Simulation summary

In3Ga2As4P (space group Cm) / optB86b-vdW (remark: doubtful: it includes the strain energy of another functional's geometry) / mixing enthalpy with respect to Imm2 Ga₅As₄P and Imm2 In₅As₄P: 16.89 meV atom⁻¹